Task: estimate the DFT-HSE06 result for a Hf atom (bonded to 5 O at 1.94 to 2.21 Å; 2.7 Å from the defect's centre; 1.3 Å into the monoclinic HfO2 from the interface) at interstitial H (charge +1; 0.5 Å into the amorphous SiO2 from the interface) in a stack of monoclinic HfO2(001) film on an amorphous SiO2 substrate (remark: one small model of the interface).
Answer: net charge on Hf from ground-state IAO population analysis 1.64 e